Calculated properties

Within r2SCAN, rock-salt KBr (+1.5% uniaxial deformation along [111]) is found to have an E$_{strain}$ of 0.191 meV/atom and a σ$_{uniaxial}$ (tensile > 0) of 0.222 GPa.